Simulation summary

compound; symmetry; system; functional; remark; result
Cu3Al; Pmmn; free-standing 1.47 nm thick (100) film, with the a axis shorter than b, 7 atomic layers, 300 K, current along [010]; RPBE on rescaled r2SCAN geometries; not checked against measurements; "ballistic conductance per width (Fermi level shifted by -0.2 eV) 16.5 G₀/nm; ballistic conductance per width (Fermi level shifted by -0.1 eV) 16.1 G₀/nm; ballistic conductance per width (Fermi level shifted by +0.1 eV) 18.0 G₀/nm; ballistic conductance per width (Fermi level shifted by +0.2 eV) 17.9 G₀/nm"
TaP; I4_1md; suspended (001)-oriented film, 1.14 nm in thickness,, 8-atomic-layer asymmetric slab, ordered Cl adsorption on the Ta-terminated top side at 9 × 10¹⁴ atoms/cm², 300 K, conduction along the high-conductance in-plane <100> axis; DFT-r2SCAN; not checked against measurements; "ballistic conductance per width 6.73 G₀/nm; ballistic conductance per cross-sectional area 0.457 ×10¹⁵ S/m²; ratio to the bulk's ballistic conductance per area 8.95; ratio to the bulk's conductivity (at the same constant relaxation time) 7.53"
Re; P6_3/mmc; suspended (0001)-oriented film, 2.9 nm in thickness,, 13-layer slab at 300 K, current in the [11-20] direction; PBEsol on rescaled r2SCAN geometries; "not checked against measurements; a lower magnetic state may have been missed"; "ballistic conductance per width 42.3 G₀/nm; ballistic conductance per cross-sectional area 1.13 ×10¹⁵ S/m²; ratio to the bulk's ballistic conductance per area 0.982; ratio to the bulk's conductivity (at the same constant relaxation time) 0.959"
MoP; P-6m2; suspended (11-20)-oriented film, 0.65 nm in thickness,, 4 atomic layers thick, top surface covered by an ordered hydrogen overlayer at 5.6 atoms nm⁻², T = 300 K, current ∥ [1-100]; PBEsol on rescaled r2SCAN geometries; "not checked against measurements; functionals differ widely on its moments"; "ballistic conductance per width (Fermi level shifted by -0.2 eV) 2.56 G₀/nm; ballistic conductance per width (Fermi level shifted by -0.1 eV) 3.05 G₀/nm; ballistic conductance per width (Fermi level shifted by +0.1 eV) 2.65 G₀/nm; ballistic conductance per width (Fermi level shifted by +0.2 eV) 3.54 G₀/nm"
PtAl; P213; free-standing 0.73 nm thick (100) film, 6 atomic layers, both faces Al/Pt-terminated and cut 0.92 Å above the next Al/Pt layer, with 4.2 H atoms/nm² adsorbed in an ordered layer on the top face, 300 K, current along the more conductive in-plane <100> axis; PBEsol + non-self-consistent spin-orbit coupling on rescaled r2SCAN geometries; not checked against measurements; "ballistic conductance per width 2.95 G₀/nm; ballistic conductance per cross-sectional area 0.313 ×10¹⁵ S/m²; ratio to the bulk's ballistic conductance per area 1.58; ratio to the bulk's conductivity (at the same constant relaxation time) 1.51; ratio to the clean film's ballistic conductance (along the same crystal direction) 0.700"
NbP; I41md; free-standing 1.84 nm thick (100) film, 11 atomic layers, 300 K, current along [010]; RPBE on rescaled r2SCAN geometries; "not checked against measurements; functionals differ widely on its moments; very sensitive to the Fermi level; another spin state competes"; "ballistic conductance per width 4.15 G₀/nm; ballistic conductance per cross-sectional area 0.174 ×10¹⁵ S/m²; ratio to the bulk's ballistic conductance per area 2.80; ratio to the bulk's conductivity (at the same constant relaxation time) 1.47"
TiSi2; Fddd; suspended (111)-oriented film, 1.24 nm in thickness,, a<b<c axis convention, 20 atomic layers, both sides ending in Si with the cut 0.28 Å above the next Si layer, ordered layer of adsorbed H (4.4 atoms/nm²) on the top surface, evaluated at 300 K for current along [1-10]; PBEsol on rescaled r2SCAN geometries; not checked against measurements; "ballistic conductance per width 5.12 G₀/nm; ballistic conductance per cross-sectional area 0.321 ×10¹⁵ S/m²; ratio to the bulk's ballistic conductance per area 0.514; ratio to the bulk's conductivity (at the same constant relaxation time) 0.231"